Compound & Space group & Method & Cell volume per atom [Å3/atom] \\
\hline
Ga$_{6}$AlSb$_{7}$ & #8 & PET-OMat-S (machine-learned potential) & 30.0 \\
AuCl & #194 & PET-OMat-S (machine-learned potential) & 32.1 \\